Calculated properties

| Formula | Symmetry | Case | Theory | Remark | Result |
|---|---|---|---|---|---|
| Sc2Sr2O5 | C2/m, #12 | - | HSE06 | - | calculated Eg 5.26 eV |
| HgCd2Mg3S6 | C2/m, #12 | - | r2SCAN | doubtful: it includes the strain energy of another functional's geometry | formation enthalpy -0.95 eV per atom |
| ZnMoNbTi | P4mm, #99 | - | r2SCAN | - | resistivity ρ at 300 K 42.1 uOhm cm |
| Al2WTa | Pm, #6 | - | HSE06 | - | density of states within about 0.2 eV of the Fermi energy 0.291 states/eV per atom; Fermi-surface average of vF 6.417 10⁵ m/s; G_VRH 88.29 GPa; polycrystalline Young's modulus (Hill) 228.5 GPa; polycrystalline Poisson's ratio ν (Hill average) 0.294; polycrystalline longitudinal elastic wave velocity vl 5.250 km/s |
| GaNb | Cmcm, #63 | biaxial ε∥ = -1%, (010) plane | HSEsol | - | lowest optical phonon frequency at Γ (imaginary shown as negative) 92.95 cm⁻¹ |
| HgCdS2 | C2, #5 | biaxial ε∥ = -1.2%, (010) plane | r2SCAN | - | E_strain 1.633 meV per atom; mean in-plane stress (negative in compression) -0.949 GPa |
| Mo3VN4 | P-6m2, #187 | strained +3.6% in shear between [0001] and [1-100] | HSE06 | - | calculated Eg 0.00 eV |
| MgScIrPt | F-43m | - | HSE06 | - | Fermi-surface average of vF 5.097 10⁵ m/s |